DFT results

formula	space group	theory	remark	ΔE_mix vs. Pm GaAl3N4 and Pm GaSc3N4 [meV/atom]
Al2ScGaN4	#6	optB88-vdW	doubtful: it includes the strain energy of another functional's geometry	61.07